First-principles data

The (100) facet of AgTi3 (space group P4/nmm) (8.6 Å thick layer) was studied in EAM (force field), where its surface energy γ equals 1.4 J/m².

Within HSE06, the (11-20) facet of Zn2AgSc4Mg (space group R-3m) (11.9 Å thick layer) (remark: doubtful: it includes the strain energy of another functional's geometry) is found to have a surface energy γ of 1.3 J/m².

Within HSE06, the (001) facet of VOF (space group P41212) (6.1 Å thick layer) is found to have a surface energy γ of 1.4 J/m².

Within WC, the (010) facet of NiY2P (space group Amm2) (11.6 Å thick layer) is found to have a surface energy γ of 1.7 J/m².

The (100) facet of ZnPt2MgSr (space group I-4m2) (8.3 Å thick layer) was studied in HSE06 (remark: doubtful: it includes the strain energy of another functional's geometry), where its surface energy γ equals 1.0 J/m².

The (110) facet of Ni7Fe3 (space group C2/m) (13.4 Å thick layer) was studied in PET-OMat-S (machine-learned potential), where its surface energy γ equals 2.5 J/m².

The (110) facet of GaNaO2 (space group I-42d) (7.3 Å thick layer) was studied in SevenNet-0 (machine-learned potential), where its surface energy γ equals 1.0 J/m².

Within MACE-MPA-0 (machine-learned potential), the (001) facet of Ni2Fe (space group Cmcm) (7.0 Å thick layer) is found to have a surface energy γ of 2.5 J/m².

Within r2SCAN-L, the (010) facet of ordered BeHg0.5Zn0.5S2 (space group Cm) (9.2 Å thick layer) (remark: doubtful: it includes the strain energy of another functional's geometry) is found to have a surface energy γ of 0.3 J/m².

Within r2SCAN+SOC, the (100) facet of ordered Ta0.5Nb0.5C (space group P4/nmm) (9.4 Å thick layer) (remark: doubtful: it includes the strain energy of another functional's geometry) is found to have a surface energy γ of 3.2 J/m².

The (001) facet of Mn4Cr3 (space group I4/mmm) (9.7 Å thick layer) was studied in r2SCAN, where its surface energy γ equals 3.6 J/m².

The (10-10) facet of ordered HfAs0.5P0.5 (space group R-3m) (5.3 Å thick layer) was studied in HSE06 (remark: doubtful: it includes the strain energy of another functional's geometry), where its surface energy γ equals 1.9 J/m².

Within PET-OMat-S+D3(BJ) (machine-learned potential), the (11-20) facet of Sr3SSe2 (space group P-3m1) (8.7 Å thick layer) is found to have a surface energy γ of 0.9 J/m².

Within PBEsol, the (010) facet of Sn2Te5 (space group C2/m) (6.4 Å thick layer) is found to have a surface energy γ of 0.3 J/m².

The (100) surface of WPt3 (space group Pmmn) (9.1 Å film) was studied in optB88-vdW (remark: doubtful: it includes the strain energy of another functional's geometry), where its surface energy γ equals 2.2 J/m².

The (110) surface of La5NS4 (space group I4/mmm) (8.6 Å film) was studied in MS1 (remark: doubtful: it includes the strain energy of another functional's geometry), where its surface energy γ equals 0.4 J/m².

The (110) surface of Ir3Rh5 (space group P4/mmm) (3.8 Å film) was studied in r2SCAN, where its surface energy γ equals 2.9 J/m².

Within r2SCAN, the (11-20) facet of Sn2AuSb (space group R3m) (6.2 Å thick layer) is found to have a surface energy γ of 0.4 J/m².

The (010) surface of TiMo (space group Pmmn) (6.7 Å film) was studied in HSE06 (remark: doubtful: it includes the strain energy of another functional's geometry), where its surface energy γ equals 2.6 J/m².

The (11-20) facet of ordered Rb0.5K2.5As (space group P3m1) (8.7 Å thick layer) was studied in PBEsol, where its surface energy γ equals 0.3 J/m².

The (110) facet of CoB (space group I41/amd) (4.1 Å thick layer) was studied in r2SCAN, where its surface energy γ equals 2.3 J/m².

Within MACE-MPA-0 (machine-learned potential), the (100) facet of Sn2IrRhCa (space group P4/nmm) (8.8 Å thick layer) is found to have a surface energy γ of 0.8 J/m².

The (100) surface of FePt3 (space group I4/mmm) (5.8 Å film) was studied in r2SCAN, where its surface energy γ equals 2.1 J/m².

The (100) facet of Ga2Zr2Hf (space group P4/mbm) (10.8 Å thick layer) was studied in HSE06 (remark: doubtful: it includes the strain energy of another functional's geometry), where its surface energy γ equals 2.2 J/m².